Simulation summary

crystal & space group & system & expt. & functional & remark & result \\
\hline
Ag3Hg2In3Te4Se4 & #3 & - & - & HISS & - & hole mass (harmonic mean over directions) 0.213 m_e; energy of mixing from Ag3Hg2In3Te8 and Ag3Hg2In3Se8 in the P-4 structure 13.17 meV/atom \\
ordered Cd0.5Zn0.5Si0.5Ge0.5As2 & #82 & - & - & GGA-PBEsol & - & hole mass (harmonic mean over directions) 0.083 m_e; shear modulus (Hill average) 35.21 GPa; Young's modulus (Hill average) 89.90 GPa; elastic constant C11 100.7 GPa; elastic constant C12 50.22 GPa; elastic constant C13 52.03 GPa \\
ordered Hf0.5Zr0.5S1.75Se0.25 & #8 & - & - & v2-sregTM & - & hole mass (harmonic mean over directions) 0.768 m_e \\
Bi2SSeI2 & #6 & two-dimensional crystal, 2 layers & - & LDA & - & hole mass (harmonic mean over directions) 0.988 m_e \\
ordered Ta2.75Nb0.25Se12I & #3 & - & - & r²SCAN & - & hole mass (harmonic mean over directions) 0.898 m_e; highest zone-centre vibration of the computed cell 311.1 cm⁻¹ \\
calcium diselenite (CaSe2O5) & #15 & - & - & r2SCAN+D3(BJ) & doubtful & hole mass (harmonic mean over directions) 2.651 m_e \\
ordered Zn0.375Cd0.625Se0.125Te0.875 & #25 & - & - & LDA & - & hole mass (harmonic mean over directions) 0.132 m_e \\
NaCrSe2 & #160 & - & NaCrSe2 (R-3m): ordered moment = 2.36 μB (for Cr, powder neutron diffraction) & PBEsol+U & - & hole mass (harmonic mean over directions) 0.682 m_e; largest spin moment on one atom 3.394 μB \\